{"compound": "monoclinic ZrO2", "system": "scandium-for-zirconium substitution complexed with a scandium-for-zirconium substitution, charge 0, atom: Sc with 7 O at 2.08 to 2.31 Å, part of the defect", "method": "r²SCAN ΔSCF", "remark": "such values missed their lab check, which had only other elements", "Sc 2p binding energy minus that of scandium substituting for zirconium in charge state -1 [eV]": 0.30, "initial-state term of ΔEB(Sc 2p) (reference: Sc on the Zr site, defect charge -1) [eV]": 0.35, "final-state screening term in ΔEB(Sc 2p) relative to Sc_Zr(q = -1) [eV]": -0.05}